[r2SCANh] ScVO4 [Cmcm, no. 63]: onset of the high-absorption region (α ≥ 10/μm) = 4.936 eV, reflectance R at λ = 589 nm = 12.90 %, n(589 nm) = 2.121, 589 nm extinction coefficient = 0.000, n(193 nm) = 2.363, 193 nm extinction coefficient = 0.975
[HSE06 hybrid DFT] Sr3CaZr4O12 [Pm, no. 6]: onset of the high-absorption region (α ≥ 10/μm) = 5.848 eV, reflectance R at λ = 589 nm = 11.20 %, n(589 nm) = 2.006, 589 nm extinction coefficient = 0.000, n(193 nm) = 2.696, 193 nm extinction coefficient = 0.499